Simulation summary

Within GFN1-xTB (tight binding), Si2CGe in R3m (+4.5% biaxial strain in the (0001) plane) is found to have an electronic density of states near the Fermi level (within about 0.2 eV) of 0.119 states/eV per atom, a total energy per atom referenced to zero strain of 37.05 meV atom⁻¹ and an average in-plane stress (σxx + σyy)/2 (tensile > 0) of 7.101 GPa.

orthorhombic BaSrRu2O6 in Imm2 ((001)-plane biaxial strain: +2%) was studied in SevenNet-l3i5 (machine-learned potential), where its volume equals 13.3 Å^3/atom.

trigonal Sc4AlBN6 in P3m1 was studied in PBEsol, where its formation energy equals -1.32 eV/atom.

tetragonal Pb3Ti2S7 in I4/mmm (same cell size and shape as Pb3Zr2S7) was studied in PBEsol, where its average nearest-neighbor distance equals 2.589 Å and its mean distance d_avg of the 6 nearest atoms from the Ti site equals 2.446 Å.

Within PBEsol, HfTiO4 in C2/m (+3% uniaxial strain along [010], other dimensions held) is found to have an average nearest-neighbor distance of 1.976 Å, a minimum distance from Hf to its nearest neighbors of 2.054 Å and a largest Hf–ligand distance in the first coordination shell of 2.147 Å.

trigonal WTiMo2Te8 in P3m1 was studied in r2SCAN, where its calculated band gap Eg equals 0.00 eV.

Within PBEsol, Ta3NbO10 in Pm (+1% biaxial strain in the (001) plane) is found to have a total energy per atom referenced to zero strain of 2.338 meV atom⁻¹ and an average in-plane stress (σxx + σyy)/2 (tensile > 0) of 3.014 GPa.

rhombohedral Tl4C2TeSe in R3m was studied in PBEsol, where its formation energy equals 0.86 eV/atom.